{"compound": "Rh3Al16", "space_group": "Ccce, orthorhombic", "method": "DFT-r2SCAN", "single-crystal elastic constant C44 [GPa]": 40.5, "single-crystal elastic constant C55 [GPa]": 57.9, "single-crystal elastic constant C66 [GPa]": 44.2}